According to PBEsol, trigonal Cd2 Hg1 S2 Se1 (space group P3m1) (ε_biax = -0.8% in the (0001) plane) has a strain normal to the (0001) plane of 0.737 %.